## Zr8Si (I4/mmm)
MACE-MPA-0 (machine-learned potential) results
remark: doubtful: it relaxed to a cell whose proportions differ from the given one's by over 8%
bulk modulus K: 95 GPa

## Al2Ga8Zn (Cmmm), mercury incorporated on the aluminum sublattice, 1 out of 6
MACE-MPA-0 (machine-learned potential) results
remark: doubtful
substitution energy E_sub: 0.2 eV

## InK4Br5 (I4/m), (001) slab, slab thickness = 6.5 Å
DFT (r2SCAN) results
EA: 1.0 eV

## TaGdNaKO5 (P4/nmm), (100) slab, slab thickness = 8.5 Å
DFT-PBEsol results
max. atomic spin moment m_s: 6.879 μ_B

## TiSi2-type Al2Ru, lead incorporated on the ruthenium sublattice, 1 out of 8
r²SCAN+SOC results
remark: doubtful: it includes the strain energy of another functional's geometry
substitution energy E_sub: 6.7 eV

## Ba2TiSnO6 (Fm-3m)
WC results
E_form: -2.9 eV per atom

## In3Al2As4Sb (Imm2), (100) surface, 8.5 Å film
DFT (LDA) results
remark: doubtful: it includes the strain energy of another functional's geometry
E_surf: 0.7 J/m2

## SnAgLu, (10-10) surface slab, thickness of about 8 Å, with substitution of the outermost Ag by Cu
DFT (r2SCAN) results
work function: 4.5 eV

## Zn2Ge3O8 (C2/m), (100) slab, slab thickness = 4.8 Å
DFT-PBEsol results
ionisation energy: 6.5 eV

## scheelite-type scandium vanadate (I41/a), tellurium incorporated on the scandium sublattice, 1 out of 10
MVS results
M_tot per cell: 0.951 μ_B
max. atomic spin moment m_s: 0.162 μ_B

## PdSrSb (P63/mmc), (11-20) slab, slab thickness = 9.0 Å
DFT-PBEsol results
E_surf: 1.0 J/m2

## Mo2PbCaO8 (I-4)
MS2 results
remark: doubtful: it includes the strain energy of another functional's geometry
E_form: -2.2 eV per atom

## PdK2S2 (Pbam)
hybrid DFT (HSE06) results
length of lattice vector a: 6.933 Å
b lattice parameter: 10.04 Å
c-axis lattice parameter: 3.545 Å
crystal density: 3.349 g/cm³
mean nearest-neighbour (NN) spacing: 2.734 Å
minimum interatomic distance: 2.367 Å

## Mo2VTi2 (R-3m), (0001) slab, slab thickness = 9.0 Å
DFT-PBEsol results
DOS within ~0.2 eV of E_F: 1.197 states/eV per atom

## ordered Cd0.5Hg0.5Se0.25Te0.75 (Amm2)
B3LYP results
calculated largest gap near E_F: 0.645 eV
calculated energy separation between the highest filled and lowest empty states: 0.645 eV

## Pd3Hf (R-3m), (0001) slab, slab thickness = 18.3 Å
DFT (LDA) results
DOS within ~0.2 eV of E_F: 0.146 states/eV per atom

## Ga2Sc6N (Fm-3m), zinc incorporated on the gallium sublattice, 1 out of 8
PET-MAD-S 1.6 (machine-learned potential) results
substitution energy E_sub: 0.9 eV

## Ca2AlNbO6 (P21/c)
MACE-MPA-0 (machine-learned potential) results
remark: without LO-TO splitting
highest phonon wavenumber at q = 0 (without LO–TO splitting): 781 1/cm

## Sr4As3PF4 (Cm)
r²SCAN+D3(BJ) results
E_form: -2.6 eV per atom

## CoRhHfSc (F-43m)
MACE-MPA-0 (machine-learned potential) results
softest optical mode frequency at q = 0 (negative if unstable): 126.9 1/cm

## CrB-type YGe
PBEsol+D3(BJ) results
DOS within ~0.2 eV of E_F: 0.473 states/eV per atom
average Fermi velocity: 4.853 10⁵ m/s

## FrVTe2 (C2/c), (100) surface, 11.3 Å film
DFT-PBEsol results
magnetization M: 0.4 Bohr magnetons per atom

## half-Heusler NiZrGe (F-43m)
r²SCAN+rVV10 results
conduction-band effective mass: 0.70 m_0

## MoO3-II (P21/m), Ge substituting for Mo, 1 in 8
rVV10 results
substitution energy E_sub: 6.2 eV